Calculated properties

| Formula | Space group | Case | Functional | Density of states N(E) averaged over approximately EF ± 0.2 eV [states/eV per atom] |
|---|---|---|---|---|
| AlGa4N2As3 | R3m, rhombohedral | at 15 gigapascals | r2SCAN | 0.062 |